Calculations on the gas-phase ion-pair formation e⁻ + BCl(NMe2) → BCl⁻ + NMe2⁺ (rearranged) + e⁻ with r2SCAN-D4//ωB97X-D3(BJ) (remark: not checked against measurements) yield a thermochemical threshold E_th(0 K) of 9.66 eV.

With ωB97M-V//ωB97X-D3(BJ), we obtain for the gas-phase dissociative ionization e⁻ + SiF2(NMe2) → SiF2 + NMe2⁺ (rearranged) + 2 e⁻ (remark: not checked against measurements) a thermochemical threshold E_th(0 K) of 7.61 eV.

Calculations on the gas-phase dissociative ionization e⁻ + MnCp(CO)(N2) → MnCp(CO)⁺ + N2 + 2 e⁻ with PBE0-D3(BJ)//ωB97X-D3(BJ) (remark: not checked against measurements; a ground state's spin is unsure) yield a thermochemical threshold E_th(0 K) of 6.43 eV.

Calculations on the gas-phase dissociative ionization e⁻ + WOCl4(thf) → WCl4(thf) + O⁺ + 2 e⁻ (thf: tetrahydrofuran) with r2SCAN-D4//ωB97X-D3(BJ) (remark: not checked against measurements) yield a thermochemical threshold E_th(0 K) of 19.94 eV.

With ωB97M-V//ωB97X-D3(BJ), we obtain for the gas-phase dissociative ionization e⁻ + WCl5(thf) → WCl4(thf) + Cl⁺ + 2 e⁻ (thf: tetrahydrofuran) (remark: not checked against measurements) a thermochemical threshold E_th(0 K) of 15.63 eV.

Calculations on the gas-phase dissociative ionization e⁻ + P(SMe)3 → P(SMe)2⁺ + SMe + 2 e⁻ with PBE0-D3(BJ)//ωB97X-D3(BJ) (remark: not checked against measurements) yield a thermochemical threshold E_th(0 K) of 9.35 eV.

With B2GP-PLYP-D3(BJ)//ωB97X-D3(BJ), we obtain for the gas-phase dissociative ionization e⁻ + CoCp(C2Me2)(CO) → CoCp(C2Me2) + CO⁺ + 2 e⁻ (C2Me2: 2-butyne) (remark: not checked against measurements; the double hybrid and the other functionals disagree; a ground state's spin is unsure; spin-contaminated) a thermochemical threshold E_th(0 K) of 16.37 eV.

Calculations on the ionizing collision of an electron with a free TaF5(PH3) molecule producing TaF4(PH3) + F⁺ + 2e with CCSD(T)//ωB97X-D3(BJ) (remark: not checked against measurements) yield a thermochemical threshold E_th(0 K) of 23.55 eV.